Within r²SCAN+rVV10, BaZn(CO3)2 (space group R3) is found to have a B_0 of 87 GPa. LuRuGe2 (space group Pbam) was studied in r2SCAN, where its B_0 equals 140 GPa. Within diffusion Monte Carlo on cohesion (with LDA's fixed nodes, against r²SCAN+rVV10), trigonal Se (space group P3121) is found to have a ΔE_coh (DMC − DFT) of -0.28 eV per atom. weberite-type Na2Te2O7 was studied in r2SCAN, where its mean atomic volume equals 12.4 Å^3/atom. Within r2SCAN, CuAsTe (space group Pnma) is found to have a density ρ of 5.96 g/cc, a decomposition energy ΔE_d (compound minus competing phases) of -5 meV/atom, a cohesive energy of the solid of 3.08 eV per atom and a total DOS at the Fermi energy of 0.18 per eV per atom. MgCN2 (space group R-3m) was studied in r2SCAN, where its calculated energy gap equals 4.29 eV. Within r²SCAN+U, Na4CrO5 (space group I4) is found to have a shear modulus of elasticity of 33 GPa and a Young's modulus E of 82 GPa. Within AFQMC on cohesion (with the RPA's size correction), ZnAlPSe (space group R3m) is found to have a cohesive energy from auxiliary-field quantum Monte Carlo of 3.59 eV per atom and a relative correlation contribution to the cohesive energy of 39 %.